First-principles data

We ran HSE on substitutional vanadium on the lanthanum site in hexagonal lanthanum oxide (charge +1, spin 1/2, about Cs symmetry, nucleus: La with 7 O at 2.33 to 2.72 Å, 3.4 Å from the atom with the most spin, mean of 2 alike) (remark: hardly checked against measurements for such a metal; the isotropic part lacks core polarization) and found that its smallest-magnitude principal value of the HFC tensor A(¹³⁹La) is 4.24 MHz, its intermediate-magnitude principal value of the ¹³⁹La hyperfine tensor is 4.53 MHz and its largest-magnitude principal value of the ¹³⁹La hyperfine tensor is 5.25 MHz.